First-principles data

[r2SCAN on HSE06 geometries] monoclinic HfO2 (space group P21/c), Lu on Hf's site next to interstitial Li, charge +1, spin 1/2, about C1 symmetry, nucleus: O with 3 Hf at 2.06 to 2.14 Å, 2.65 Å from the atom with the most spin: nuclear quadrupole coupling constant of ¹⁷O = 1.07 MHz, site spin magnetisation (Voronoi-cell integration) = 0.085 electrons
[r2SCAN on HSE06 geometries] rutile germanium(IV) oxide (space group P4_2/mnm), substitutional iridium on the germanium site, charge 0, spin 1/2, about D2h symmetry, nucleus: O with 2 Ge at 1.88 Å and 1 Ir at 1.94 Å, 1.94 Å from the atom with the most spin, mean of 2 alike: nuclear quadrupole coupling constant of ¹⁷O = 6.66 MHz, site spin magnetisation (Voronoi-cell integration) = 0.093 electrons
[r2SCAN on HSE06 geometries] theta-aluminum(III) oxide, complex formed by substitutional gallium on the aluminum site and substitutional nitrogen on the oxygen site, charge 0, spin 1/2, on the Al site with 4 O at a mean 1.77 Å and the O site with 3 Al at a mean 1.79 Å, about C1 symmetry, nucleus: O with 3 Al at 1.76 to 1.88 Å, 2.9 Å from the atom with the most spin: nuclear quadrupole coupling constant of ¹⁷O = 3.50 MHz, site spin magnetisation (Voronoi-cell integration) = 0.024 electrons